Relaxed structures from a DFT study of these cases:
- a Si vacancy with added 4 H near the interface of SiO2 on Si(001) (model 2)
- a Si vacancy near the interface of SiO2 on Si(001) (model 2)

They can include metastable forms and reference structures, such as a clean host or a free molecule. Learned potentials proposed many of the starting structures, and made any amorphous part.

A periodic cell (H10O84Si166, charge +2), relaxed in r2SCAN:
260
Lattice="12.1738 0 0 0 12.1738 0 0.0833 -0.0539 29.9199" pbc="T T T"
H 12.151 8.172 0.067
Si 9.083 6.929 0.195
Si 7.021 10.733 0.518
Si 4.122 5.239 0.661
O 7.874 7.912 0.678
Si 0.943 0.39 0.805
O 8.625 5.553 0.92
H 3.534 1.221 1.121
Si 10.075 2.987 1.08
O 3.886 6.788 1.075
Si 11.176 7.737 1.082
Si 4.923 1.746 1.204
Si 0.038 4.078 1.205
O 2.045 11.403 1.158
Si 10.912 11.627 1.252
Si 7.321 8.837 1.922
O 2.984 9.082 1.918
Si 6.153 0.035 2.2
Si 8.747 4.572 2.223
Si 1.144 2.317 2.288
Si 4.75 3.743 2.36
Si 3.553 7.634 2.422
Si 9.923 1.127 2.479
Si 12.066 6.048 2.453
Si 10.989 9.632 2.457
Si 2.513 10.551 2.465
Si 6.747 4.258 3.526
Si 5.605 7.986 3.526
Si 7.932 0.645 3.633
Si 9.03 9.175 3.633
Si 4.366 11.488 3.619
Si 2.969 2.988 3.667
Si 1.793 6.65 3.715
Si 10.285 5.44 3.817
Si 0.621 10.211 3.84
Si 11.653 1.803 3.864
Si 6.144 6.107 4.897
Si 3.687 1.151 4.976
Si 7.316 2.466 4.984
Si 2.411 4.812 5.048
Si 9.645 7.328 5.037
Si 4.941 9.7 5.017
Si 8.489 10.98 5.022
Si 0.041 12.094 5.133
Si 10.987 3.641 5.157
Si 1.228 8.411 5.165
Si 5.497 1.825 6.346
Si 4.296 5.467 6.312
Si 1.9 0.563 6.413
Si 9.115 3.027 6.418
Si 7.858 6.693 6.415
Si 11.495 7.875 6.438
Si 3.101 9.088 6.413
Si 6.705 10.357 6.418
Si 10.333 11.535 6.416
Si 0.626 4.261 6.484
Si 6.098 0.012 7.744
Si 4.895 3.647 7.718
Si 3.683 7.254 7.745
Si 9.737 1.192 7.767
Si 1.264 2.391 7.772
Si 8.516 4.862 7.763
Si 12.16 6.076 7.814
Si 7.277 8.52 7.77
Si 10.938 9.713 7.782
Si 2.482 10.913 7.775
Si 7.923 0.593 9.123
Si 11.59 1.782 9.112
Si 3.077 3.034 9.118
Si 6.69 4.249 9.126
Si 1.831 6.71 9.126
Si 5.454 7.914 9.137
Si 9.102 9.124 9.129
Si 0.626 10.329 9.113
Si 4.296 11.591 9.123
Si 10.32 5.458 9.153
Si 3.671 1.208 10.511
Si 7.286 2.397 10.478
Si 10.958 3.597 10.464
Si 2.454 4.865 10.456
Si 6.102 6.092 10.475
Si 9.726 7.312 10.48
Si 1.228 8.527 10.504
Si 4.871 9.763 10.48
Si 8.535 10.949 10.496
Si 12.198 12.131 10.496
Si 9.116 2.974 11.82
Si 0.608 4.249 11.791
Si 4.264 5.49 11.824
Si 7.899 6.74 11.845
Si 11.532 7.955 11.836
Si 3.047 9.209 11.849
Si 6.699 10.381 11.833
Si 1.852 0.56 11.876
Si 5.48 1.825 11.901
Si 10.383 11.521 11.87
Si 1.236 2.424 13.142
Si 8.498 4.84 13.091
Si 12.123 6.085 13.095
Si 3.729 7.372 13.113
Si 9.722 1.148 13.213
Si 4.893 3.694 13.228
Si 7.367 8.61 13.211
Si 11.001 9.737 13.315
Si 6.039 12.13 13.256
Si 2.425 10.933 13.353
Si 1.808 6.794 14.295
Si 10.277 5.443 14.443
Si 11.596 1.808 14.489
Si 3.09 2.889 14.511
Si 5.549 7.955 14.508
Si 7.88 0.514 14.596
Si 6.744 4.303 14.568
Si 9.155 9.205 14.677
Si 4.294 11.444 14.733
Si 0.613 10.32 14.795
H 2.295 5.526 14.858
H 2.657 3.886 15.517
Si 7.374 2.432 15.831
Si 10.88 3.611 15.789
H 3.913 5.528 15.824
Si 9.481 7.17 15.83
Si 6.475 6.259 15.876
Si 12.139 0.132 16.039
Si 3.674 1.163 15.959
Si 1.198 8.287 15.992
Si 4.895 9.563 16.103
Si 8.489 10.982 16.168
H 1.441 5.071 16.301
O 7.98 6.718 16.441
Si 0.343 4.547 17.136
Si 4.436 6.151 17.076
Si 5.549 1.945 17.183
Si 9.286 2.58 17.198
Si 11.468 7.343 17.163
Si 10.094 0.26 17.287
Si 1.782 0.929 17.35
Si 3.262 8.241 17.284
Si 6.758 9.95 17.56
O 11.839 5.888 17.83
O 5.262 3.3 18.024
O 6.066 0.841 18.241
H 2.113 12.007 18.292
O 11.316 8.361 18.407
Si 1.423 3.029 18.519
O 9.086 3.374 18.637
Si 4.277 4.422 18.642
O 2.848 3.714 18.925
O 3.031 8.537 18.881
Si 6.026 11.609 19.036
Si 7.316 8.361 19.345
O 9.76 10.204 19.332
O 8.87 7.808 19.356
O 6.276 7.105 19.495
Si 10.226 8.685 19.545
Si 10.437 11.668 19.48
O 4.52 11.404 19.607
O 0.551 2.844 19.863
O 12.017 11.649 19.886
O 4.883 4.928 20.05
Si 8.893 3.219 20.25
O 7.061 11.706 20.279
O 7.861 2.009 20.516
Si 2.959 8.33 20.494
Si 5.388 6.345 20.647
H 7.133 9.18 20.563
O 9.63 0.148 20.72
O 2.301 0.014 20.791
O 10.329 2.889 20.907
O 1.459 7.905 20.914
O 10.991 8.591 20.946
O 8.258 4.513 20.99
O 4.082 7.254 20.973
Si 3.646 11.283 20.965
Si 8.083 0.505 21.066
Si 11.893 2.703 21.237
O 3.272 9.736 21.204
Si 0.732 12.065 21.196
Si 12.218 7.859 21.705
O 0.117 1.249 21.817
O 11.767 6.312 21.772
O 6.3 5.975 21.936
O 4.546 11.756 22.21
O 0.116 3.793 22.337
Si 7.345 4.782 22.32
O 0.673 10.911 22.296
H 7.868 0.387 22.508
O 6.595 3.406 22.76
Si 12.026 5.252 22.951
O 0.116 8.57 23.168
O 8.248 5.225 23.594
Si 12.229 10.145 23.561
O 1.172 5.753 23.714
Si 4.592 0.01 23.764
O 4.963 1.575 23.777
O 10.722 10.701 23.783
O 10.821 5.306 24.008
Si 6.126 2.629 24.107
O 3.137 11.891 24.411
Si 9.438 4.781 24.608
O 5.71 11.382 24.598
O 9.562 3.164 24.71
O 7.347 1.829 24.829
O 8.213 10.635 24.757
O 6.333 8.867 24.943
O 0.971 10.432 24.873
O 3.252 5.18 25.024
O 5.616 6.344 24.954
Si 9.737 11.077 25.011
O 5.522 3.732 25.113
O 9.69 0.522 25.211
Si 1.668 5.374 25.188
Si 6.731 10.383 25.325
Si 8.857 1.898 25.423
Si 4.762 5.086 25.504
Si 2.391 10.942 25.479
O 0.984 3.953 25.613
Si 6.063 7.592 25.877
O 3.332 9.684 25.87
O 9.224 5.438 26.077
O 1.294 6.595 26.192
O 10.306 10.169 26.224
O 2.916 2.39 26.566
O 7.398 7.236 26.717
O 0.453 1.532 26.822
Si 1.39 2.879 26.762
O 4.881 7.899 26.939
O 2.146 11.714 26.877
O 8.797 2.212 27.01
O 6.672 10.538 26.961
H 3.645 2.663 27.132
O 4.744 5.16 27.124
Si 8.295 6.013 27.264
Si 3.741 8.978 27.275
O 12.026 8.482 27.493
Si 1.103 7.414 27.575
Si 11.135 9.852 27.56
Si 0.907 0.203 27.662
O 7.326 4.806 27.771
O 2.437 8.277 27.925
O 12.004 11.189 27.867
O 5.445 2.916 28.081
O 1.171 3.666 28.146
Si 5.79 4.508 28.15
O 5.502 0.287 28.259
O 4.416 10.044 28.313
Si 5.825 10.86 28.325
O 9.293 0.129 28.492
Si 8.889 1.7 28.518
O 9.17 6.583 28.515
O 0.924 6.266 28.73
O 10.012 9.756 28.761
Si 5.877 1.666 29.024
O 1.286 0.714 29.163
O 7.471 1.798 29.287
Si 1.325 4.776 29.281
O 9.892 2.618 29.399
O 5.509 5.118 29.617
Si 9.398 11.066 29.565
O 2.888 4.721 29.764

A periodic cell (H10O84Si166, charge +2), relaxed in r2SCAN:
260
Lattice="12.1738 0 0 0 12.1738 0 0.0833 -0.0539 29.9199" pbc="T T T"
H 12.119 8.198 0.045
Si 9.057 6.967 0.196
Si 7.019 10.764 0.522
Si 4.092 5.265 0.651
O 7.842 7.953 0.651
Si 0.923 0.424 0.795
O 8.59 5.596 0.922
O 3.849 6.816 1.047
H 3.514 1.244 1.113
Si 10.047 3.026 1.074
Si 11.153 7.774 1.074
O 2.032 11.441 1.131
Si 4.9 1.774 1.202
Si 0.009 4.114 1.203
Si 10.898 11.661 1.241
Si 7.303 8.863 1.922
O 2.967 9.118 1.88
Si 6.137 0.07 2.195
Si 8.72 4.608 2.218
Si 1.118 2.351 2.278
Si 4.723 3.774 2.351
Si 12.04 6.086 2.447
Si 3.525 7.668 2.399
Si 10.98 9.673 2.449
Si 2.498 10.585 2.441
Si 9.908 1.166 2.465
Si 6.722 4.29 3.517
Si 5.574 8.021 3.489
Si 7.916 0.68 3.619
Si 9.018 9.209 3.606
Si 4.341 11.517 3.597
Si 2.942 3.024 3.659
Si 1.779 6.695 3.688
Si 10.26 5.479 3.807
Si 0.617 10.245 3.816
Si 11.632 1.831 3.857
Si 6.113 6.145 4.874
Si 3.66 1.184 4.956
Si 7.291 2.496 4.972
Si 2.376 4.857 5.03
Si 9.624 7.373 5.029
Si 4.922 9.735 4.998
Si 8.475 11.014 5.003
Si 10.955 3.674 5.141
Si 0.028 12.129 5.118
Si 1.208 8.452 5.151
Si 5.469 1.849 6.33
Si 4.275 5.501 6.285
Si 1.879 0.585 6.401
Si 9.092 3.056 6.408
Si 7.838 6.723 6.384
Si 11.488 7.911 6.417
Si 3.089 9.117 6.387
Si 6.686 10.38 6.389
Si 10.313 11.564 6.395
Si 0.601 4.292 6.464
Si 6.074 0.035 7.724
Si 1.232 2.421 7.75
Si 4.865 3.682 7.693
Si 8.481 4.895 7.747
Si 3.664 7.292 7.723
Si 7.259 8.549 7.747
Si 9.71 1.222 7.755
Si 12.125 6.109 7.797
Si 10.923 9.753 7.767
Si 2.47 10.945 7.761
Si 7.887 0.608 9.107
Si 11.566 1.807 9.097
Si 3.051 3.063 9.089
Si 6.664 4.276 9.108
Si 10.3 5.485 9.133
Si 1.817 6.736 9.095
Si 5.444 7.937 9.113
Si 9.089 9.136 9.098
Si 0.616 10.353 9.101
Si 4.278 11.591 9.115
Si 10.921 3.625 10.445
Si 2.428 4.897 10.43
Si 12.167 -0.012 10.488
Si 3.647 1.241 10.479
Si 7.255 2.429 10.465
Si 6.077 6.124 10.464
Si 9.705 7.339 10.466
Si 1.213 8.549 10.488
Si 4.856 9.772 10.483
Si 8.508 10.96 10.462
Si 9.097 2.978 11.797
Si 0.585 4.296 11.755
Si 4.24 5.521 11.802
Si 7.894 6.751 11.83
Si 11.524 7.965 11.823
Si 6.692 10.375 11.823
Si 10.344 11.513 11.839
Si 1.853 0.569 11.853
Si 5.441 1.816 11.884
Si 3.033 9.184 11.855
Si 1.165 2.469 13.103
Si 8.48 4.844 13.066
Si 12.118 6.111 13.104
Si 9.671 1.131 13.174
Si 4.882 3.751 13.22
Si 3.689 7.354 13.164
Si 7.37 8.619 13.211
Si 6.025 12.138 13.238
Si 10.981 9.749 13.296
Si 2.414 10.95 13.323
Si 11.539 1.784 14.427
Si 3.087 2.809 14.354
Si 10.265 5.449 14.413
Si 1.757 6.833 14.381
Si 5.549 7.968 14.506
Si 7.851 0.51 14.583
Si 6.755 4.308 14.557
Si 9.165 9.186 14.691
Si 0.592 10.384 14.748
Si 4.273 11.456 14.694
H 2.109 5.637 15.167
Si 10.795 3.564 15.721
Si 7.352 2.434 15.826
H 3.903 5.409 15.833
Si 9.518 7.144 15.842
Si 3.647 1.206 15.944
H 1.698 3.981 15.886
Si 6.506 6.274 15.854
Si 12.103 0.155 15.998
Si 1.18 8.441 15.999
Si 4.892 9.586 16.103
Si 8.481 10.982 16.145
O 8.004 6.707 16.463
Si 0.508 4.251 16.821
Si 4.425 6.19 16.996
Si 11.611 7.212 17.095
Si 10.068 0.269 17.242
Si 5.536 1.932 17.156
Si 9.263 2.559 17.191
O 0.308 5.813 17.234
Si 1.787 0.826 17.334
Si 3.241 8.285 17.275
Si 6.755 9.967 17.542
O 5.144 3.261 18.027
H 2.16 11.886 18.236
O 6.023 0.854 18.254
Si 1.352 2.886 18.476
O 9.081 3.347 18.637
Si 4.35 4.518 18.585
O 11.344 7.592 18.649
O 3.04 8.496 18.893
O 10.33 10.009 18.864
Si 5.993 11.6 19.014
O 2.818 3.765 19.094
Si 10.575 11.548 19.323
O 8.848 7.941 19.448
Si 7.284 8.415 19.364
O 6.292 7.105 19.482
Si 10.356 8.53 19.506
O 4.489 11.389 19.587
O 12.113 11.773 19.824
O 0.611 2.908 19.9
O 4.845 4.966 20.045
H 2.704 3.888 20.053
Si 8.916 3.124 20.242
O 7.003 11.644 20.276
O 7.988 1.838 20.497
Si 2.964 8.331 20.512
H 6.995 9.201 20.582
O 9.615 11.918 20.575
Si 5.415 6.377 20.654
O 2.343 0.056 20.829
O 10.365 2.792 20.867
Si 8.158 0.314 21.018
O 8.264 4.403 20.986
O 4.112 7.275 21.001
O 1.479 7.881 20.951
O 11.032 8.672 20.954
Si 3.666 11.286 20.978
O 3.251 9.748 21.203
Si 0.767 12.091 21.196
Si 11.91 2.707 21.262
Si 12.225 7.891 21.731
O 0.176 1.276 21.844
O 11.728 6.355 21.786
O 6.338 5.945 21.903
O 0.643 10.907 22.25
O 4.588 11.734 22.209
O 0.095 3.841 22.321
Si 7.356 4.731 22.31
H 8.027 0.209 22.47
O 6.571 3.374 22.725
Si 12 5.295 22.967
O 0.123 8.597 23.191
O 8.248 5.191 23.576
Si 12.217 10.18 23.558
O 1.161 5.786 23.703
Si 4.602 0.005 23.767
O 4.95 1.575 23.761
O 10.71 10.733 23.764
O 10.802 5.324 24.021
Si 6.114 2.625 24.099
O 3.135 11.893 24.382
Si 9.425 4.777 24.624
O 5.714 11.398 24.615
O 9.567 3.164 24.707
O 7.346 1.835 24.803
O 8.208 10.642 24.752
O 5.608 6.357 24.936
O 6.324 8.88 24.937
O 0.962 10.493 24.853
O 3.248 5.2 24.978
Si 9.73 11.088 25.01
O 5.518 3.751 25.076
O 9.682 0.531 25.21
Si 1.668 5.403 25.181
Si 6.732 10.389 25.341
Si 8.848 1.905 25.427
Si 4.751 5.098 25.487
Si 2.385 10.974 25.477
O 0.973 3.983 25.587
Si 6.046 7.603 25.87
O 3.308 9.706 25.867
O 9.193 5.443 26.076
O 1.304 6.625 26.181
O 10.312 10.171 26.202
O 2.915 2.478 26.528
Si 1.375 2.915 26.75
O 7.379 7.245 26.709
O 0.448 1.562 26.796
O 4.854 7.91 26.916
O 2.149 11.766 26.861
O 8.77 2.235 27.002
O 6.676 10.543 26.969
O 4.726 5.168 27.101
H 3.615 2.629 27.173
Si 8.269 6.025 27.274
Si 3.729 8.999 27.274
O 12.019 8.504 27.475
Si 1.095 7.436 27.574
Si 11.129 9.874 27.555
Si 0.898 0.237 27.65
O 7.298 4.815 27.762
O 12.005 11.213 27.831
O 2.425 8.302 27.924
O 5.417 2.926 28.069
O 1.137 3.697 28.129
Si 5.76 4.517 28.144
O 5.496 0.302 28.245
O 4.414 10.061 28.301
Si 5.827 10.876 28.34
O 9.279 0.16 28.476
Si 8.869 1.728 28.519
O 9.148 6.6 28.512
O 0.906 6.285 28.715
O 10.003 9.792 28.745
Si 5.855 1.681 29.024
O 1.267 0.752 29.146
O 7.448 1.825 29.279
Si 1.299 4.795 29.279
O 9.866 2.658 29.386
O 5.477 5.14 29.6
Si 9.387 11.1 29.562
O 2.867 4.732 29.742

A periodic cell (H10O84Si166), relaxed in r2SCAN:
260
Lattice="12.1738 0 0 0 12.1738 0 0.0833 -0.0539 29.9199" pbc="T T T"
H 12.127 8.192 0.05
Si 9.069 6.953 0.188
Si 7.025 10.753 0.534
Si 4.112 5.254 0.656
O 7.854 7.935 0.654
Si 0.936 0.411 0.808
O 8.611 5.576 0.908
O 3.865 6.804 1.048
H 3.538 1.237 1.096
Si 10.067 3.011 1.087
Si 11.165 7.761 1.079
O 2.043 11.423 1.134
Si 4.922 1.768 1.206
Si 0.029 4.101 1.218
Si 10.908 11.648 1.248
Si 7.317 8.844 1.931
O 2.988 9.104 1.88
Si 6.148 0.058 2.207
Si 8.737 4.596 2.217
Si 1.138 2.335 2.29
Si 4.739 3.763 2.36
Si 3.542 7.653 2.406
Si 2.512 10.568 2.447
Si 9.923 1.152 2.478
Si 12.056 6.076 2.455
Si 10.993 9.66 2.456
Si 6.741 4.274 3.525
Si 5.588 8 3.499
Si 7.93 0.663 3.632
Si 9.032 9.192 3.614
Si 4.35 11.502 3.607
Si 2.961 3.006 3.672
Si 1.798 6.679 3.697
Si 10.275 5.464 3.81
Si 0.635 10.227 3.822
Si 11.652 1.813 3.868
Si 6.13 6.124 4.889
Si 3.677 1.166 4.974
Si 7.306 2.478 4.985
Si 2.394 4.838 5.041
Si 9.639 7.352 5.038
Si 4.933 9.717 5.004
Si 8.491 10.995 5.016
Si 10.976 3.659 5.144
Si 0.052 12.111 5.128
Si 1.223 8.433 5.16
Si 4.291 5.476 6.303
Si 1.897 0.566 6.423
Si 5.484 1.829 6.353
Si 9.116 3.035 6.409
Si 7.857 6.702 6.396
Si 11.505 7.886 6.425
Si 3.102 9.095 6.399
Si 6.694 10.363 6.394
Si 10.338 11.543 6.402
Si 0.622 4.268 6.476
Si 6.091 0.007 7.743
Si 4.88 3.659 7.721
Si 3.675 7.267 7.737
Si 7.262 8.531 7.75
Si 9.742 1.203 7.756
Si 1.256 2.406 7.778
Si 8.506 4.867 7.751
Si 12.148 6.084 7.807
Si 10.944 9.727 7.774
Si 2.487 10.92 7.778
Si 7.923 0.593 9.101
Si 11.588 1.782 9.121
Si 3.07 3.043 9.136
Si 6.697 4.247 9.116
Si 10.327 5.45 9.139
Si 1.834 6.702 9.119
Si 5.455 7.908 9.125
Si 9.093 9.127 9.089
Si 0.629 10.323 9.119
Si 4.291 11.565 9.139
Si 9.696 7.315 10.432
Si 3.67 1.204 10.513
Si 7.283 2.39 10.466
Si 10.953 3.602 10.477
Si 2.449 4.883 10.488
Si 6.094 6.089 10.465
Si 1.222 8.511 10.508
Si 4.859 9.733 10.502
Si 8.543 10.954 10.464
Si 0.031 12.132 10.507
Si 9.112 2.959 11.811
Si 0.612 4.246 11.822
Si 4.294 5.478 11.843
Si 7.907 6.735 11.825
Si 11.489 7.944 11.792
Si 6.715 10.379 11.804
Si 1.858 0.555 11.892
Si 5.482 1.81 11.891
Si 3.031 9.146 11.894
Si 10.38 11.497 11.865
Si 8.421 4.811 13.072
Si 11.941 6.055 13.059
Si 9.721 1.129 13.198
Si 1.239 2.422 13.178
Si 4.877 3.661 13.238
Si 3.882 7.371 13.162
Si 7.478 8.657 13.168
Si 6.056 12.121 13.238
Si 11.033 9.712 13.309
Si 2.449 10.915 13.351
H 0.786 6.656 13.95
Si 10.17 5.395 14.439
Si 11.592 1.756 14.475
Si 3.103 2.861 14.544
H 2.188 5.325 14.521
Si 5.697 8.028 14.457
Si 7.888 0.5 14.577
Si 6.715 4.277 14.573
Si 9.204 9.188 14.69
Si 4.319 11.422 14.709
Si 0.659 10.24 14.776
Si 2.728 6.603 15.017
H 2.774 3.819 15.632
Si 7.354 2.396 15.836
Si 10.828 3.559 15.751
Si 6.42 6.278 15.816
Si 9.436 7.131 15.843
Si 12.15 0.07 16.02
Si 3.681 1.109 15.954
Si 1.295 8.233 16.044
Si 4.933 9.57 16.083
H 1.354 5.018 16.181
Si 8.511 10.985 16.151
O 7.924 6.699 16.468
Si 4.247 6.261 16.882
Si 0.295 4.489 17.064
Si 11.485 7.284 17.136
Si 5.517 1.947 17.163
Si 9.273 2.55 17.179
Si 10.105 0.254 17.264
Si 1.783 0.872 17.326
Si 3.285 8.364 17.396
Si 6.771 10.012 17.548
O 11.84 5.827 17.811
O 5.216 3.392 17.851
H 2.109 11.976 18.301
O 5.966 0.94 18.358
Si 1.405 2.992 18.443
Si 4.185 4.491 18.437
O 11.349 8.3 18.393
O 9.1 3.354 18.625
O 2.819 3.712 18.828
O 3.116 8.733 18.986
Si 6.02 11.653 19.043
O 8.885 7.833 19.334
Si 7.34 8.421 19.327
O 9.822 10.205 19.278
Si 10.47 11.678 19.446
O 6.294 7.175 19.48
Si 10.259 8.682 19.507
O 4.543 11.351 19.656
O 0.561 2.851 19.82
O 4.815 5.04 19.829
O 12.049 11.673 19.875
Si 8.917 3.21 20.232
O 7.079 11.716 20.274
O 7.895 2 20.531
Si 5.37 6.367 20.555
Si 2.998 8.398 20.567
H 7.187 9.22 20.563
O 9.659 0.126 20.707
O 2.328 0.014 20.816
O 10.352 2.898 20.901
O 1.488 7.957 20.938
O 11.012 8.617 20.921
O 8.271 4.501 20.972
O 4.099 7.283 20.992
Si 3.678 11.296 21.017
Si 8.117 0.491 21.06
Si 11.922 2.724 21.201
Si 0.751 12.085 21.189
O 3.305 9.764 21.365
O 11.788 6.343 21.749
Si 12.231 7.893 21.695
O 0.154 1.28 21.803
O 6.244 5.897 21.845
O 4.586 11.832 22.233
O 0.144 3.825 22.298
Si 7.322 4.758 22.274
O 0.657 10.939 22.297
H 7.914 0.365 22.505
O 6.596 3.374 22.738
Si 12.019 5.273 22.924
O 0.099 8.595 23.166
O 8.198 5.234 23.561
Si 12.215 10.171 23.559
O 1.139 5.781 23.727
Si 4.589 0.048 23.795
O 4.93 1.618 23.842
O 10.706 10.723 23.781
O 10.778 5.316 23.942
Si 6.124 2.654 24.114
O 3.124 11.9 24.405
Si 9.402 4.803 24.57
O 5.702 11.426 24.639
O 9.537 3.188 24.685
O 7.335 1.848 24.845
O 8.201 10.663 24.77
O 5.565 6.402 24.939
O 6.312 8.907 24.95
O 0.957 10.455 24.872
O 3.233 5.179 25.007
Si 9.729 11.101 25.015
O 5.551 3.799 25.087
O 9.685 0.547 25.203
Si 1.652 5.393 25.192
Si 8.852 1.924 25.423
Si 6.722 10.416 25.352
Si 4.745 5.122 25.491
Si 2.377 10.961 25.481
O 0.959 3.976 25.613
Si 6.039 7.628 25.877
O 3.314 9.703 25.878
O 9.199 5.467 26.038
O 1.303 6.619 26.198
O 10.305 10.189 26.219
O 2.905 2.448 26.556
O 7.38 7.252 26.695
O 0.443 1.552 26.815
Si 1.371 2.906 26.768
O 2.139 11.747 26.871
O 8.82 2.246 27.004
O 4.871 7.932 26.953
O 6.673 10.55 26.984
O 4.731 5.187 27.109
H 3.619 2.66 27.168
Si 8.28 6.031 27.248
Si 3.73 9.011 27.292
O 12.017 8.501 27.484
Si 1.097 7.434 27.586
Si 11.125 9.873 27.564
Si 0.899 0.227 27.665
O 7.308 4.821 27.741
O 2.425 8.306 27.934
O 12.003 11.207 27.854
O 5.426 2.933 28.064
O 1.141 3.689 28.148
Si 5.773 4.525 28.138
O 5.507 0.31 28.256
O 4.406 10.082 28.317
Si 5.828 10.883 28.356
O 9.278 0.154 28.482
Si 8.892 1.729 28.518
O 9.151 6.598 28.498
O 0.92 6.28 28.729
O 9.999 9.785 28.753
Si 5.87 1.693 29.025
O 1.278 0.742 29.158
O 7.466 1.846 29.263
Si 1.313 4.789 29.296
O 9.894 2.642 29.396
O 5.498 5.135 29.601
Si 9.389 11.096 29.572
O 2.888 4.725 29.74
